Computed values

Crystal, Space group, Functional, Formation energy [eV per atom]
BaHgMgP, P4/nmm, r²SCAN+rVV10, -0.84
SrPtSi, F-43m, r2SCAN meta-GGA, -0.27
Ge₂Ta₂Ti, P4/mbm, r2SCAN meta-GGA, -0.47
B₂LiNb₂, P4/mbm, r2SCAN meta-GGA, -0.43
CuLi₅NiSi₂, P3m1, DFT (PBEsol), -0.29
Ag₃ClS, R3m, r²SCAN+rVV10, -0.17
FNa₃S, Pm3̄m, HSE06+D3, -1.90
AsNV₃, Cmcm, r²SCAN+rVV10, -0.90